{"compound": "Zr-Bi compound Zr4Bi3", "space_group": "I-43d, no. 220", "system": "neutral zirconium-site vacancy, 28 atoms per supercell", "method": "r²SCAN+SOC", "near-Fermi-level density of states (DOS, window half-width ≈ 0.4 eV) [states/eV per atom]": 0.722}
{"compound": "NiAs-type IrSn", "space_group": "P63/mmc", "method": "r²SCAN-L", "near-Fermi-level density of states (DOS, window half-width ≈ 0.4 eV) [states/eV per atom]": 0.417}
{"compound": "NiPtCu12", "space_group": "P-1", "method": "PBEsol", "near-Fermi-level density of states (DOS, window half-width ≈ 0.4 eV) [states/eV per atom]": 0.432, "G_Hill [GPa]": 61.23, "polycrystalline Young's modulus (Hill) [GPa]": 165.0, "highest Gamma-point phonon wavenumber of the calculated cell [cm^-1]": 262.2, "mixing energy relative to NiCu6 and PtCu6 in the C2/m structure [meV per atom]": -5.485, "Poisson's ratio from the Hill-averaged bulk and shear moduli": 0.348}
{"compound": "ZrPd2Si2 (zirconium palladium silicide)", "space_group": "I4/mmm, no. 139", "system": "neutral zirconium-site vacancy, 25 atoms per supercell", "method": "PBEsol", "near-Fermi-level density of states (DOS, window half-width ≈ 0.4 eV) [states/eV per atom]": 0.558}
{"compound": "Sr-Rh-Zn-In compound SrRhZnIn", "space_group": "R3m, no. 160", "system": "platinum substitutional on rhodium, substituted fraction x = 1/8", "method": "PBEsol", "near-Fermi-level density of states (DOS, window half-width ≈ 0.4 eV) [states/eV per atom]": 0.558}
{"compound": "Y-Pd-Ga compound Y3Pd2Ga", "space_group": "P4/mmm, no. 123", "method": "r²SCAN", "near-Fermi-level density of states (DOS, window half-width ≈ 0.4 eV) [states/eV per atom]": 0.557}
{"compound": "Ca-Pd-Au-Ag compound Ca4PdAu2Ag", "space_group": "R-3m, no. 166", "system": "neutral gold-site vacancy, 32 atoms per supercell", "method": "r²SCAN+D3(BJ)+SOC", "near-Fermi-level density of states (DOS, window half-width ≈ 0.4 eV) [states/eV per atom]": 0.540}
{"compound": "L12 SnPt3", "space_group": "Pm-3m, no. 221", "system": "beryllium substitutional on tin, substituted fraction x = 1/8", "method": "HSE06", "near-Fermi-level density of states (DOS, window half-width ≈ 0.4 eV) [states/eV per atom]": 0.321}
{"compound": "Nb5Cu4Si4 (niobium copper silicide)", "space_group": "I4/m, no. 87", "system": "lead substitutional on silicon, substituted fraction x = 1/12", "method": "HSE06", "near-Fermi-level density of states (DOS, window half-width ≈ 0.4 eV) [states/eV per atom]": 0.256}
{"compound": "Hf-Fe-Ni compound Hf6Fe5Ni", "space_group": "Immm, no. 71", "system": "neutral hafnium-on-iron antisite defect (site 2 of 3), 24 atoms per supercell", "method": "HSE06", "near-Fermi-level density of states (DOS, window half-width ≈ 0.4 eV) [states/eV per atom]": 0.605}
{"compound": "Pt4PdS8 (platinum palladium sulfide)", "space_group": "R-3m, no. 166", "system": "neutral sulfur-site vacancy (3-fold site), 26 atoms per supercell", "method": "GFN1-xTB (tight binding)", "near-Fermi-level density of states (DOS, window half-width ≈ 0.4 eV) [states/eV per atom]": 0.398}
{"compound": "Zr-Ti-Al compound Zr2TiAl3", "space_group": "P63/mmc, no. 194", "method": "HSE06", "near-Fermi-level density of states (DOS, window half-width ≈ 0.4 eV) [states/eV per atom]": 0.644}
{"compound": "AmO2", "space_group": "Fm-3m", "system": "N substituting for O, 1 in 16", "method": "MS-PBEl", "remark": "doubtful", "near-Fermi-level density of states (DOS, window half-width ≈ 0.4 eV) [states/eV per atom]": 0.818, "spin polarization P close to the Fermi level [%]": 100}
{"compound": "tantalum disulphide", "space_group": "R-3m, no. 166", "system": "platinum substitutional on tantalum, 12.5% Pt substitution", "method": "rMS-RPBEl", "near-Fermi-level density of states (DOS, window half-width ≈ 0.4 eV) [states/eV per atom]": 0.459}
{"compound": "Bi6Te3S5", "space_group": "Cm, no. 8", "method": "N12", "near-Fermi-level density of states (DOS, window half-width ≈ 0.4 eV) [states/eV per atom]": 0.273}
{"compound": "Sc-Ru-Pt compound Sc3Ru2Pt", "space_group": "P-3m1, no. 164", "system": "nickel substitutional on platinum, substituted fraction x = 1/6", "method": "r²SCAN", "near-Fermi-level density of states (DOS, window half-width ≈ 0.4 eV) [states/eV per atom]": 0.400}
{"compound": "α-Pd3Nb", "system": "zinc substitutional on palladium (site 2 of 2), substituted fraction x = 1/27", "method": "PBEsol", "near-Fermi-level density of states (DOS, window half-width ≈ 0.4 eV) [states/eV per atom]": 0.513}
{"compound": "Au-In-Sn compound AuInSn", "space_group": "P63mc, no. 186", "system": "neutral gold-site vacancy, 24 atoms per supercell", "method": "HISS", "near-Fermi-level density of states (DOS, window half-width ≈ 0.4 eV) [states/eV per atom]": 0.352}
{"compound": "Hf5NbN6 (hafnium niobium nitride)", "space_group": "P-6m2, no. 187", "system": "carbon substitutional on nitrogen (site 3 of 3), substituted fraction x = 1/24", "method": "SOGGA", "near-Fermi-level density of states (DOS, window half-width ≈ 0.4 eV) [states/eV per atom]": 0.260}
{"compound": "Sr-Pt-Au compound Sr4Pt2Au", "space_group": "R-3m, no. 166", "system": "gallium substitutional on platinum, 25% Ga substitution", "method": "r²SCAN", "near-Fermi-level density of states (DOS, window half-width ≈ 0.4 eV) [states/eV per atom]": 0.582}
{"compound": "Lu3ScCS3", "space_group": "Amm2", "method": "r²SCAN", "near-Fermi-level density of states (DOS, window half-width ≈ 0.4 eV) [states/eV per atom]": 0.268, "mixing energy relative to Sc4CS3 and Lu4CS3 in the Cmmm structure [meV per atom]": 11.30}
{"compound": "Sc-Co-Ni-Ga compound Sc2CoNiGa10", "space_group": "P4/mmm, no. 123", "system": "neutral gallium-site vacancy (next to 8 Ga and 4 Sc), 28 atoms per supercell", "method": "PBEsol", "near-Fermi-level density of states (DOS, window half-width ≈ 0.4 eV) [states/eV per atom]": 0.351}
{"compound": "Ti-W-Co-Ni compound Ti6W3Co2Ni", "space_group": "Cmmm, no. 65", "method": "vdW-DF2", "remark": "doubtful: the cells may be in different spin or electronic states, so their differences needn't come from the stated change", "near-Fermi-level density of states (DOS, window half-width ≈ 0.4 eV) [states/eV per atom]": 0.996, "G_Hill [GPa]": 50.62, "polycrystalline Young's modulus (Hill) [GPa]": 137.3}
{"compound": "TiNb2Ge2", "space_group": "P4/mbm", "method": "LDA (VWN)", "near-Fermi-level density of states (DOS, window half-width ≈ 0.4 eV) [states/eV per atom]": 0.453}
{"compound": "Cs2KCdF6 (cesium potassium cadmium fluoride)", "space_group": "C2/m, no. 12", "method": "LDA", "near-Fermi-level density of states (DOS, window half-width ≈ 0.4 eV) [states/eV per atom]": 0.581}
{"compound": "V3RuNi3Si5", "space_group": "R3m", "system": "Cr substituting for V (site 2 of 3), 1 in 9", "method": "r²SCAN", "near-Fermi-level density of states (DOS, window half-width ≈ 0.4 eV) [states/eV per atom]": 0.474, "spin polarization P close to the Fermi level [%]": 17.01, "total spin magnetic moment of the cell [Bohr magnetons]": 8.202, "largest local magnetic moment (spin contribution) [Bohr magnetons]": 3.004}
{"compound": "La2MnRh3Sb4", "space_group": "P-4m2", "system": "neutral Sb vacancy (site 3 of 3), 30-atom cell", "method": "rev-vdW-DF2", "near-Fermi-level density of states (DOS, window half-width ≈ 0.4 eV) [states/eV per atom]": 0.614, "spin polarization P close to the Fermi level [%]": -1.66, "total spin magnetic moment of the cell [Bohr magnetons]": 11.3, "largest local magnetic moment (spin contribution) [Bohr magnetons]": 3.529}
{"compound": "ScRh4Ga3", "space_group": "Pmmm", "system": "neutral Ga vacancy (next to 6 Ga and 8 Rh), 32-atom cell", "method": "r²SCAN+SOC", "near-Fermi-level density of states (DOS, window half-width ≈ 0.4 eV) [states/eV per atom]": 0.270}
{"compound": "Nb-W-Mo compound NbW5Mo2", "space_group": "I4/mmm, no. 139", "method": "HISS", "near-Fermi-level density of states (DOS, window half-width ≈ 0.4 eV) [states/eV per atom]": 0.299}
{"compound": "Ta-Nb-Mo compound TaNbMo10", "space_group": "C2/m, no. 12", "method": "PBEsol", "near-Fermi-level density of states (DOS, window half-width ≈ 0.4 eV) [states/eV per atom]": 0.559, "G_Hill [GPa]": 121.9, "polycrystalline Young's modulus (Hill) [GPa]": 317.4, "highest Gamma-point phonon wavenumber of the calculated cell [cm^-1]": 255.9, "mixing energy relative to TaMo5 and NbMo5 in the P-3m1 structure [meV per atom]": -0.107, "Poisson's ratio from the Hill-averaged bulk and shear moduli": 0.302}
{"compound": "Mo-Ni compound Mo7Ni", "space_group": "Im-3m, no. 229", "system": "platinum substitutional on nickel, substituted fraction x = 1/4", "method": "TM", "near-Fermi-level density of states (DOS, window half-width ≈ 0.4 eV) [states/eV per atom]": 0.889}
{"compound": "Sc4Os7Ge6", "space_group": "Im-3m", "method": "r²SCAN", "near-Fermi-level density of states (DOS, window half-width ≈ 0.4 eV) [states/eV per atom]": 0.711}